Crystal & Case & Method & Remark & Quadrupole coupling C_Q of ¹⁷O [MHz] \\
\hline
InGaZnO4 (amorphous, low density, 5.53 g/cm³) & O atom (bonded to 1 In, 1 Ga and 1 Zn at 1.83 to 2.12 Å), defect-free, quenched sample 8 & LAK on r2SCAN geometries & such values missed their lab check; a learned potential made the glass & 5.18 \\